Calculated properties

r²SCAN+rVV10 run on Fm-3m Ir(111) on Pnma CuSbS2(001) finished: d_min (film–substrate) = 2.31 Å, interface dipole = 1.58 eV
HSE06 + SOC run on junction between InAlAs (In content 50%) and InGaSb (In content 43.75%), (001) orientation, at the in-plane lattice constant of InAs finished: conduction-band offset (second layer minus the first layer) = 0.191 eV, valence-band offset (first layer minus the second layer) = -0.885 eV, theoretical E_g(first layer) = 1.03 eV, theoretical E_g(second layer) = 0.333 eV
r²SCAN+rVV10 with HSE06 band edges run on C2/m NbSb2(20-1) on P-3m1 MgI2(0001) (remark: this method failed a lab check: a barrier's change between two metals on one substrate) finished: n-type Schottky barrier = 2.07 eV, p-type Schottky barrier = 2.07 eV
r²SCAN+rVV10 run on Cmcm NiB(010) on P42/mnm GeO2(100), fit 2 (remark: this method failed a lab check: work of separation) finished: interfacial work of separation = 0.782 J/m2